First-principles data

compound, symmetry, case, functional, remark, result
Mg5PdRh4(110) surface, "P4/mmm, tetragonal", 8.8 Å thick film, r2SCAN+rVV10, doubtful, density of states within about 0.2 eV of the Fermi level 0.507 states/eV per atom
CSi11, "Pmm2, orthorhombic", "Sn incorporated on the Si sublattice (site 5 of 7), 1/44 substitution", GGA-PBEsol, -, substitution energy 0.81 eV
O6Si2Zr, "C2/c, monoclinic", "As incorporated on the O sublattice (site 3 of 3), 1/24 substitution", r2SCAN+rVV10, -, net spin moment of the cell 1 μB; largest spin moment on one atom 0.385 μB
RuRhCrFeP4, Pm, -, GGA-PBEsol, -, volume 12.3 Å³ per atom
GePt2, "P31m, trigonal", "Zn incorporated on the Ge sublattice (site 1 of 2), 1/18 substitution", GGA-PBEsol, -, density of states within about 0.4 eV of the Fermi level 0.292 states/eV per atom
InPd4Y5(101) surface, "P4/mmm, tetragonal", 3.4 Å thick film, rev-vdW-DF2, doubtful: it includes the strain energy of another functional's geometry, surface energy 1.54 J/m²
Ba5Sr4, I4/mmm, "neutral Ba vacancy (next to 8 Ba), 27-atom cell, Ba-rich", r2SCAN+SOC, doubtful: it includes the strain energy of another functional's geometry, defect formation energy 1.05 eV
Ag6Pt5, -, "slab model of the (100) surface, t_film ≈ 9 Å, surface ∥ parent {211}_cubic, outermost Pt → Ni", PBEsol+DMFT, -, largest lasting moment of a d shell in the paramagnet 0.945 μB; largest instantaneous moment of a d shell 1.034 μB
GeRh2SiZn4(11-20) surface, "P-6m2, hexagonal", 6.1 Å thick film, optB88-vdW, doubtful: it includes the strain energy of another functional's geometry, surface energy 1.24 J/m²
CoFe3Ta2(10-10) surface, "P63/mmc, hexagonal", 12.2 Å thick film, GGA-PBEsol, -, net moment 0.63 μB per atom
S3Se2Te3Zn8, "Pm, monoclinic", "neutral Te vacancy defect (site 3 of 3), 32-atom simulation cell, with respect to the elemental phases", SevenNet-0 (machine-learned potential), -, defect formation energy 2.32 eV
Cu2InIrSc4(11-20) surface, "R-3m, rhombohedral", 11.6 Å thick film, HSE06 hybrid DFT, -, density of states within about 0.2 eV of the Fermi level 0.527 states/eV per atom
Zr5TaRu8Ga2, P2/m, -, rev-vdW-DF2, -, density of states within about 0.4 eV of the Fermi level 0.293 states/eV per atom
Al2BRh6(111) surface, "Fm-3m, cubic", 9.0 Å thick film, r2SCAN+SOC, -, work function 4.85 eV
Ge2Mg4PdPt, -, "slab model of the (11-20) surface, ca. 9 Å thick, outermost magnesium exchanged for mercury", AM05, -, work function 4.07 eV
rhombohedral Al4C3, -, "Cr incorporated on the Al sublattice (4-fold site), 1/36 substitution", HSE06 hybrid DFT, -, lattice constant a 3.331 Å; lattice constant c 25.00 Å; mean distance from the doped site to its 4 nearest neighbours 2.042 Å; change in volume per atom 0.203 %